DFT results

(110)-oriented RhNiZn2 surface (space group #225), 4.1 Å thick layer by DFT-PBEsol -> workfunction 4.74 eV